Simulation summary

reaction Ru(PF3)5(g) + 5 (CH3)3CNH2(g) → Ru(s) + 5 CH3CCH(g) + 5 HCN(g) + 5 PH3(g) + 15 HF(g)
functional: ωB97M-V with measured sublimation enthalpies
remark: this method missed its lab check
enthalpy of reaction at 298 K: 33.67 eV

the reaction 3 RhCl(PF3)2(g) + 11/6 Si3H8(g) → Rh3Si4(s) + 6 PF3(g) + 3/2 SiCl2(g) + 22/3 H2(g)
functional: ωB97M-V with measured sublimation enthalpies and rev-vdW-DF2's formation energy of the solid
remark: this method missed its lab check
enthalpy of reaction at 298 K: -8.21 eV

reaction Rh(acac)(cod)(g) + 24 H2O(g) → Rh(s) + 13 CO2(g) + 67/2 H2(g), acac: acetylacetonate, cod: 1,5-cyclooctadiene
functional: CCSD(T) with measured sublimation enthalpies
enthalpy of reaction at 298 K: 10.75 eV

the reaction 3 IrCp(CO)2(g) + 10 SiH3Cl(g) → Ir3Si5(s) + 3 CpH(g) + 5 SiCl2(g) + 6 CO(g) + 27/2 H2(g)
functional: ωB97M-V with measured sublimation enthalpies and rev-vdW-DF2's formation energy of the solid
remark: this method missed its lab check
enthalpy of reaction at 298 K: 3.46 eV

the reaction MoF6(g) + 3 CH3OH(g) → Mo(s) + 3 HCHO(g) + 6 HF(g)
functional: ωB97M-V with measured sublimation enthalpies
remark: this method missed its lab check
enthalpy of reaction at 298 K: 2.41 eV

IrF6(g) + 3/2 Al(CH3)3(g) → IrAl(s) + 1/2 AlF3(g) + 9/2 CH3F(g)
functional: ωB97M-V with measured sublimation enthalpies and rev-vdW-DF2's formation energy of the solid
remark: this method missed its lab check
enthalpy of reaction at 298 K: -8.68 eV

the reaction 1/2 Co2(CO)8(g) + 2 SiH3CH3(g) → CoSi2(s) + 4 CO(g) + 2 H2(g) + 2 CH4(g)
functional: ωB97M(2) with measured sublimation enthalpies and rev-vdW-DF2's formation energy of the solid
remark: the same calculation in ωB97M-V missed its lab check
enthalpy of reaction at 298 K: 2.06 eV

reaction Ni(CH2CHCH2)Cp(g) + SiH4(g) → NiSi(s) + 8/5 CpH(g) + 11/5 H2(g)
functional: ωB97M(2) with measured sublimation enthalpies and rev-vdW-DF2's formation energy of the solid
remark: the same calculation in ωB97M-V missed its lab check
enthalpy of reaction at 298 K: -0.10 eV

the reaction 7/2 [Al(N(CH3)2)3]2(g) + TiF4(g) → Al3Ti(s) + 4 Al(N(CH3)2)2F(g) + 13 CH3NCH2(g) + 13/2 H2(g)
functional: ωB97M(2) with measured sublimation enthalpies and rev-vdW-DF2's formation energy of the solid
remark: the same calculation in ωB97M-V missed its lab check
enthalpy of reaction at 298 K: 23.46 eV

reaction CoCp2(g) + AlH(CH3)2(g) → CoAl(s) + 4 CH3CCH(g) + 1/2 H2(g)
functional: ωB97M-V with measured sublimation enthalpies and rev-vdW-DF2's formation energy of the solid
remark: this method missed its lab check
enthalpy of reaction at 298 K: 3.20 eV

reaction MoH2Cp2(g) + 3 SiH2I2(g) → MoSi2(s) + SiI2(g) + 5 C2H2(g) + 4 H2(g) + 4 I(g)
functional: ωB97M(2) with measured sublimation enthalpies and rev-vdW-DF2's formation energy of the solid
remark: the same calculation in ωB97M-V missed its lab check
enthalpy of reaction at 298 K: 16.38 eV

reaction Ti(N(CH3)2)4(g) + 2 SiCl4(g) + 2 H2(g) → TiSi2(s) + 4 CH3NCH2(g) + 8 HCl(g)
functional: CCSD(T) with measured sublimation enthalpies and rev-vdW-DF2's formation energy of the solid
enthalpy of reaction at 298 K: 9.99 eV

the reaction Ta((CH3)3CN)(N(CH3)2)3(g) + 3 Al(CH3)3(g) → Al3Ta(s) + CH3C(CH2)CH3(g) + 3 CH3NCH2(g) + 5/4 C2H4(g) + HCN(g) + 3/2 H2(g) + 11/2 CH4(g)
functional: ωB97M-V with measured sublimation enthalpies and rev-vdW-DF2's formation energy of the solid
remark: this method missed its lab check
enthalpy of reaction at 298 K: 3.46 eV

reaction 6 AlH3(N(CH3)3)(g) + 1/2 [ScCl3]2(g) → Al3Sc(s) + 3 AlCl(g) + 6 N(CH3)3(g) + 9 H2(g)
functional: ωB97M-V with measured sublimation enthalpies and rev-vdW-DF2's formation energy of the solid
remark: this method missed its lab check
enthalpy of reaction at 298 K: 5.17 eV

the reaction IrF6(g) + 3 chd(g) → Ir(s) + 3 C6H6(g) + 6 HF(g), chd: 1,3-cyclohexadiene
functional: ωB97M-V with measured sublimation enthalpies
remark: this method missed its lab check
enthalpy of reaction at 298 K: -8.19 eV

the reaction Al(CH3)3(g) + 1/2 [NiCl2]2(g) → Ni(s) + Al(CH3)Cl2(g) + 2 CH3(g)
functional: ωB97M(2) with measured sublimation enthalpies
remark: the same calculation in ωB97M-V missed its lab check
enthalpy of reaction at 298 K: 0.89 eV

reaction Ni(CH2CHCH2)Cp(g) + 2 SiH3Cl(g) → NiSi2(s) + 4 C2H2(g) + 3 H2(g) + 2 HCl(g)
functional: CCSD(T) with measured sublimation enthalpies and rev-vdW-DF2's formation energy of the solid
enthalpy of reaction at 298 K: 7.33 eV

reaction 6 Pt(CH2CHCH2)2(g) + 5 SiH3N(CH3)2(g) → Pt6Si5(s) + 12 CH3CHCH2(g) + 4 HN(CH3)2(g) + CH3NCH2(g)
functional: ωB97M(2) with measured sublimation enthalpies and rev-vdW-DF2's formation energy of the solid
remark: the same calculation in ωB97M-V missed its lab check
enthalpy of reaction at 298 K: -16.42 eV

reaction 5 Al(C2H5)3(g) + 4 Ti(CH3)Cl3(g) → TiAl(s) + 4 Al(C2H5)2(CH3)(g) + 3 TiCl4(g) + 7/2 C2H4(g) + 7/2 C2H6(g)
functional: ωB97M-V with measured sublimation enthalpies and rev-vdW-DF2's formation energy of the solid
remark: this method missed its lab check
enthalpy of reaction at 298 K: -0.50 eV

reaction NbH3Cp2(g) + 43/12 SiH2I2(g) → NbSi2(s) + 19/12 SiI4(g) + 10/3 CH3CCH(g) + 3 H2(g) + 5/6 HI(g)
functional: ωB97M-V with measured sublimation enthalpies and rev-vdW-DF2's formation energy of the solid
remark: this method missed its lab check
enthalpy of reaction at 298 K: 3.19 eV

reaction Ru(acac)3(g) + SiCl4(g) + 25/2 H2(g) → RuSi(s) + 15/2 C2H4(g) + 4 HCl(g) + 6 H2O(g), acac: acetylacetonate
functional: ωB97M(2) with measured sublimation enthalpies and rev-vdW-DF2's formation energy of the solid
remark: the same calculation in ωB97M-V missed its lab check
enthalpy of reaction at 298 K: 2.16 eV

reaction Pt(acac)2(g) + SiH4(g) → PtSi(s) + 2 CH3C(O)CHCCH2(g) + H2(g) + 2 H2O(g), acac: acetylacetonate
functional: CCSD(T) with measured sublimation enthalpies and rev-vdW-DF2's formation energy of the solid
enthalpy of reaction at 298 K: 0.07 eV

reaction 2 RuCp2(g) + 3 SiH3CH3(g) → Ru2Si3(s) + 23/2 C2H2(g) + 15/2 H2(g)
functional: CCSD(T) with measured sublimation enthalpies and rev-vdW-DF2's formation energy of the solid
enthalpy of reaction at 298 K: 20.69 eV

deposition of one formula unit of solid Ni2Si from the gaseous precursors 2 Ni(CO)4 + 3 SiH2Cl2 with 2 SiHCl3 + 8 CO + 2 H2 as gaseous by-products
functional: ωB97M(2) with measured sublimation enthalpies and rev-vdW-DF2's formation energy of the solid
remark: the same calculation in ωB97M-V missed its lab check
enthalpy of reaction at 298 K: 6.13 eV